DFT results

r2SCAN predicts that amorphous Mo36Si18N46 (remark: not checked against measurements; a learned potential made the glass) has a mean number of N neighbors of a Si atom (within 2.2 Å) of 3.3.